Computed values

Calculations on a substitutional lead impurity at the silicon site (Pb_Si) in 4H-SiC (space group #186) (4H, Si h-site, charge state 0, defect density 1e20 cm-3, isotropic average) with PBEsol (partly with r2SCAN force constants) + T-matrix and Boltzmann transport (remark: the same calculation in r2SCAN missed its lab check; from a small supercell, whose images affect the defect strongly) yield a phononic thermal conductivity kph at 200 K of 170 W m⁻¹ K⁻¹, a phononic thermal conductivity kph at 400 K of 106 W m⁻¹ K⁻¹ and a phononic thermal conductivity kph at 600 K of 77.9 W m⁻¹ K⁻¹.

Calculations on a substitutional beryllium impurity at the zinc site (Be_Zn) in ZnSe (uncharged defects, concentration 1×10^20 cm^-3) with PBEsol (partly with r2SCAN force constants) + T-matrix and Boltzmann transport (remark: the same calculation in r2SCAN missed its lab check; a lower structure may have been missed; this charge state may not be the stable one) yield a phononic thermal conductivity kph at 200 K of 24.3 W m⁻¹ K⁻¹, a phononic thermal conductivity kph at 400 K of 11.6 W m⁻¹ K⁻¹ and a phononic thermal conductivity kph at 600 K of 7.24 W m⁻¹ K⁻¹.

Calculations on a substitutional boron impurity at the arsenic site (B_As) in GaAs (1E20 defects/cc, defect charge -2, free-carrier scattering off) with PBEsol (partly with r2SCAN force constants) + T-matrix and Boltzmann transport (remark: the same calculation in r2SCAN missed its lab check on dopants that give free carriers; the defect's scattering is probably a little low) yield a phononic thermal conductivity kph at 200 K of 41.1 W m⁻¹ K⁻¹, a phononic thermal conductivity kph at 400 K of 20.8 W m⁻¹ K⁻¹ and a phononic thermal conductivity kph at 600 K of 13.7 W m⁻¹ K⁻¹.

With HSE06 (partly with r2SCAN force constants) + T-matrix and Boltzmann transport, we obtain for a substitutional hydrogen impurity at the nitrogen site (H_N) in c-BN (1×10²⁰ cm⁻³ defects in the -2 charge state, H displaced on relaxation into an interstitial–vacancy-like pair, without phonon–carrier scattering) (remark: the same calculation in r2SCAN missed its lab check on dopants that give free carriers; the defect's scattering is probably a little low; from a small supercell, whose images affect the defect strongly) a phononic thermal conductivity kph at 200 K of 670 W m⁻¹ K⁻¹, a phononic thermal conductivity kph at 400 K of 309 W m⁻¹ K⁻¹ and a phononic thermal conductivity kph at 600 K of 254 W m⁻¹ K⁻¹.

With PBEsol (partly with r2SCAN force constants) + T-matrix and Boltzmann transport, we obtain for sodium at a substitutional site (Na_C) in C (space group #227) (1 × 10^20 defects per cm^3, each with charge +1 and 2 unpaired electrons, no phonon scattering by free carriers) (remark: the same calculation in r2SCAN missed its lab check on dopants that give free carriers; leaves out scattering by the defect's spin or reorientation; rough, as its spin state depends on the k-points; sensitive to a small gap between the defect's levels) a phononic thermal conductivity kph at 200 K of 881 W m⁻¹ K⁻¹, a phononic thermal conductivity kph at 400 K of 477 W m⁻¹ K⁻¹ and a phononic thermal conductivity kph at 600 K of 400 W m⁻¹ K⁻¹.

Calculations on Ca on Al's site in alpha-Al2O3 (space group R-3c) (charge -1, no free-carrier scattering, 1e20 defects/cm³, averaged over directions) with PBEsol (partly with r2SCAN force constants) + T-matrix and Boltzmann transport (remark: the same calculation in r2SCAN missed its lab check on dopants that give free carriers; the defect's scattering is probably a little low) yield a phononic thermal conductivity kph at 200 K of 50.5 W m⁻¹ K⁻¹, a phononic thermal conductivity kph at 400 K of 21.5 W m⁻¹ K⁻¹ and a phononic thermal conductivity kph at 600 K of 14.4 W m⁻¹ K⁻¹.

Calculations on a substitutional cadmium impurity at the aluminum site (Cd_Al) in AlN (q = -1, defect density 1×10²⁰ cm⁻³, without phonon-carrier scattering, orientational average) with PBEsol (partly with r2SCAN force constants) + T-matrix and Boltzmann transport (remark: the same calculation in r2SCAN missed its lab check on dopants that give free carriers; the defect's scattering is probably a little low; from a small supercell, whose images affect the defect strongly) yield a phononic thermal conductivity kph at 200 K of 160 W m⁻¹ K⁻¹, a phononic thermal conductivity kph at 400 K of 97.6 W m⁻¹ K⁻¹ and a phononic thermal conductivity kph at 600 K of 70.7 W m⁻¹ K⁻¹.

Calculations on a substitutional arsenic impurity at the gallium site (As_Ga) in beta-Ga2O3 (octahedrally coordinated Ga site, q = +2, defect density 1e20 cm⁻³, without phonon-carrier scattering, orientation-averaged) with r2SCAN + T-matrix and Boltzmann transport (remark: this method missed its lab check on dopants that give free carriers; the defect's scattering is probably a little low) yield a phononic thermal conductivity kph at 200 K of 27.9 W m⁻¹ K⁻¹, a phononic thermal conductivity kph at 400 K of 12.6 W m⁻¹ K⁻¹ and a phononic thermal conductivity kph at 600 K of 8.27 W m⁻¹ K⁻¹.

With PBEsol (partly with r2SCAN force constants) + T-matrix and Boltzmann transport, we obtain for gallium at a substitutional site (Ga_Si) in Si (1E20 defects/cc, defect charge -1, free-carrier scattering off) (remark: the same calculation in r2SCAN missed its lab check on dopants that give free carriers) a phononic thermal conductivity kph at 200 K of 126 W m⁻¹ K⁻¹, a phononic thermal conductivity kph at 400 K of 61.0 W m⁻¹ K⁻¹ and a phononic thermal conductivity kph at 600 K of 40.8 W m⁻¹ K⁻¹.

Calculations on a substitutional arsenic impurity at the antimony site (As_Sb) in AlSb (uncharged defects, concentration 1×10^20 cm^-3) with HSE06 (partly with r2SCAN force constants) + T-matrix and Boltzmann transport (remark: the same calculation in r2SCAN missed its lab check) yield a phononic thermal conductivity kph at 200 K of 60.5 W m⁻¹ K⁻¹, a phononic thermal conductivity kph at 400 K of 31.8 W m⁻¹ K⁻¹ and a phononic thermal conductivity kph at 600 K of 21.2 W m⁻¹ K⁻¹.

Calculations on a substitutional niobium impurity at the indium site (Nb_In) in ZnInGaO4 (space group #160) (ordered approximant, 1e20 defects/cc, each with charge +2, excl. free-carrier scattering, directional avg.) with HSE06 (partly with r2SCAN force constants) + T-matrix and Boltzmann transport (remark: the same calculation in r2SCAN missed its lab check on dopants that give free carriers; the defect's scattering is probably a little low; the change in the bonds probably reaches beyond the atoms calculated; the real, disordered material conducts heat much less well) yield a phononic thermal conductivity kph at 200 K of 32.4 W m⁻¹ K⁻¹, a phononic thermal conductivity kph at 400 K of 14.9 W m⁻¹ K⁻¹ and a phononic thermal conductivity kph at 600 K of 9.78 W m⁻¹ K⁻¹.

With r2SCAN + T-matrix and Boltzmann transport, we obtain for a substitutional fluorine impurity at the oxygen site (F_O) in monoclinic ZrO2 (space group #14) (O site with CN = 3, q = +1, defect conc. 1E20/cm3, excl. free-carrier scattering, direction-averaged) (remark: this method missed its lab check on dopants that give free carriers; the defect's scattering is probably a little low; the host's anharmonic force constants fit less well than usual) a phononic thermal conductivity kph at 200 K of 16.5 W m⁻¹ K⁻¹, a phononic thermal conductivity kph at 400 K of 7.78 W m⁻¹ K⁻¹ and a phononic thermal conductivity kph at 600 K of 5.36 W m⁻¹ K⁻¹.

With PBEsol (partly with r2SCAN force constants) + T-matrix and Boltzmann transport, we obtain for a hydrogen interstitial defect (H_i) in c-BAs (1E20 defects/cc, defect charge -1, free-carrier scattering off) (remark: the same calculation in r2SCAN missed its lab check on dopants that give free carriers; from a small supercell, whose images affect the defect strongly) a phononic thermal conductivity kph at 200 K of 261 W m⁻¹ K⁻¹, a phononic thermal conductivity kph at 400 K of 162 W m⁻¹ K⁻¹ and a phononic thermal conductivity kph at 600 K of 125 W m⁻¹ K⁻¹.

With HSE06 (partly with r2SCAN force constants) + T-matrix and Boltzmann transport, we obtain for V_N in β-Si3N4 (6h position of the nitrogen sublattice, defect charge +1, 1×10^20 defects per cm³, scattering by free carriers omitted, mean over crystal directions) (remark: the same calculation in r2SCAN missed its lab check on dopants that give free carriers; the defect's scattering is probably a little low; this method makes the pure crystal's conductivity far too high; a lower structure may have been missed; this charge state may not be the stable one) a phononic thermal conductivity kph at 200 K of 111 W m⁻¹ K⁻¹, a phononic thermal conductivity kph at 400 K of 67.6 W m⁻¹ K⁻¹ and a phononic thermal conductivity kph at 600 K of 49.3 W m⁻¹ K⁻¹.

With HSE06 (partly with r2SCAN force constants) + T-matrix and Boltzmann transport, we obtain for Zr on Ge's site in diamond-cubic Ge (space group Fd-3m) (neutral, Zr relaxed off the site, 1e20 defects/cm³) (remark: the same calculation in r2SCAN missed its lab check; from a small supercell, whose images affect the defect strongly) a phononic thermal conductivity kph at 200 K of 41.3 W m⁻¹ K⁻¹, a phononic thermal conductivity kph at 400 K of 25.0 W m⁻¹ K⁻¹ and a phononic thermal conductivity kph at 600 K of 18.4 W m⁻¹ K⁻¹.

Calculations on V_Mg in MgO (1E20 defects/cc, defect charge -2, free-carrier scattering off) with r2SCAN + T-matrix and Boltzmann transport (remark: this method missed its lab check on dopants that give free carriers; the defect's scattering is probably a little low; the change in the bonds probably reaches beyond the atoms calculated; a lower structure may have been missed; this charge state may not be the stable one) yield a phononic thermal conductivity kph at 200 K of 62.8 W m⁻¹ K⁻¹, a phononic thermal conductivity kph at 400 K of 31.8 W m⁻¹ K⁻¹ and a phononic thermal conductivity kph at 600 K of 21.1 W m⁻¹ K⁻¹.

Calculations on O on P's site in zinc-blende BP (space group F-43m) (charge -1, O relaxed off the site, no free-carrier scattering, 1e20 defects/cm³) with PBEsol (partly with r2SCAN force constants) + T-matrix and Boltzmann transport (remark: the same calculation in r2SCAN missed its lab check on dopants that give free carriers; from a small supercell, whose images affect the defect strongly) yield a phononic thermal conductivity kph at 200 K of 231 W m⁻¹ K⁻¹, a phononic thermal conductivity kph at 400 K of 112 W m⁻¹ K⁻¹ and a phononic thermal conductivity kph at 600 K of 81.3 W m⁻¹ K⁻¹.

Calculations on Ti on Hf's site in monoclinic HfO2 (space group P21/c) (neutral, 1e20 defects/cm³, averaged over directions) with PBEsol (partly with r2SCAN force constants) + T-matrix and Boltzmann transport (remark: the same calculation in r2SCAN missed its lab check; the host's anharmonic force constants fit less well than usual) yield a phononic thermal conductivity kph at 200 K of 19.6 W m⁻¹ K⁻¹, a phononic thermal conductivity kph at 400 K of 9.07 W m⁻¹ K⁻¹ and a phononic thermal conductivity kph at 600 K of 6.12 W m⁻¹ K⁻¹.

With r2SCAN + T-matrix and Boltzmann transport, we obtain for Cl on As's site in zinc-blende InAs (space group F-43m) (charge +2, no free-carrier scattering, 1e20 defects/cm³) (remark: this method missed its lab check on dopants that give free carriers; the defect's scattering is probably a little low; the host's gap nearly or wholly closes in this functional) a phononic thermal conductivity kph at 200 K of 14.8 W m⁻¹ K⁻¹, a phononic thermal conductivity kph at 400 K of 8.69 W m⁻¹ K⁻¹ and a phononic thermal conductivity kph at 600 K of 6.14 W m⁻¹ K⁻¹.

With r2SCAN + T-matrix and Boltzmann transport, we obtain for La on In's site in bixbyite In2O3 (space group Ia-3) (C2-symmetric In site, neutral, 1e20 defects/cm³) (remark: this method missed its lab check) a phononic thermal conductivity kph at 200 K of 18.9 W m⁻¹ K⁻¹, a phononic thermal conductivity kph at 400 K of 8.78 W m⁻¹ K⁻¹ and a phononic thermal conductivity kph at 600 K of 5.97 W m⁻¹ K⁻¹.